First-principles data

formula; space group; system; functional; remark; ΔE relative to the R3 ordered structure (100% unlike pairs) [meV/atom]
ordered In0.5GaAl0.5O3; R3, No. 146; R3 atomic arrangement with 46% mixed pairs; DFT-PBE; -; 29.37
ordered LiTa0.5Nb0.5O3; R3, No. 146; R3 atomic arrangement with 23% mixed pairs; RPBE; doubtful: it includes the strain energy of another functional's geometry; 131.8
ordered ScIn0.5Ga0.5O3; R3, No. 146; R3 atomic arrangement with 62% mixed pairs; DFT-PBEsol; doubtful: it includes the strain energy of another functional's geometry; -0.738